[PBEsol ΔSCF on r2SCAN+rVV10 geometries] low-cristobalite SiO2 (101) facet terminated by single silanols at 4.9/nm², Hf atom (in HHfI2S; bonded to S and 2 I, and to 2 O of the surface) of the adsorbed product of the step O-HfI3* + H2S → O-HfI2(SH)* + HI (earlier: HfI4 binds at O-H and loses I as HI), surface coverage 0.61 nm⁻² (remark: not checked against measurements; the product may have lower forms; less sure for a transition metal in a compound): XPS chemical shift of Hf 4f7/2 vs. Hf bonded to 4 I in HfI4(g) = -0.59 eV
[DD-PBE0 on HSE06 geometries] diamond cubic elemental silicon (Fd-3m, no. 227), nearest-neighbor H_i–O_i pair, charge 0, spin 1/2, about Cs symmetry, nucleus: Si with 1 H at 1.72 Å and 3 Si at 2.32 Å, with the most spin (remark: this charge is never the stable one; probably depends on the cell's size): ∫(ρ↑ − ρ↓) dV over the atom's Voronoi cell = 0.176 electrons
[LAK on r2SCAN geometries] InGaZnO4 (amorphous, low density, 5.24 g/cm³), O atom (bonded to 3 In at 2.09 to 2.14 Å), pristine, quenched model 5 (remark: such values missed their lab check; a learned potential made the glass): ¹⁷O QCC (C_Q) = 5.76 MHz
[r2SCAN ΔSCF on r2SCAN+rVV10 geometries] hydroxylated monoclinic HfO2 (-111) facet with 2.3 terminal OH and 2.3 μ-OH groups per nm², C atom (bonded to 2 O and C) of intact adsorbed EtCOOH, surface coverage 0.76 nm⁻² (remark: not checked against measurements; at best metastable, as a reacted form is lower; less sure, as electrons probably drifted into a level that the hole pulls down): core-level C 1s binding-energy shift (relative to C bonded to 2 O and C in gaseous EtCOOH) = -0.80 eV, final-state (screening) part of the C 1s shift (relative to C bonded to 2 O and C in gaseous EtCOOH) = -1.69 eV
[rev-vdW-DF2] Ru(CO)4 on H-precovered Ru(0001) (9.8 H/nm²), 1.02 nm² surface supercell (remark: it may split as it lands): net Bader charge of the adsorbate = -0.50 e, ΔΦ (after minus before adsorption) = 0.35 eV, maximum harmonic vibrational wavenumber of the adsorbate = 2028 1/cm
[RPBE//r2SCAN+rVV10] otherwise clean Si(001)-2×1, with its top layer of Ge, reaction PH* → P* + H* (decomposition of an adsorbed fragment; the group's H moves to a surface Ge atom that is bonded to its site) bridging neighbouring atoms of two dimers in one row (Ge and Ge), 2.36 nm² cell (remark: r2SCAN+rVV10 missed its lab check on barriers; other bonds change too; the path was followed in a higher electronic state; the surface rearranged as it relaxed): barrier height with respect to the start of the path = 1.29 eV, reverse reaction barrier = 0.51 eV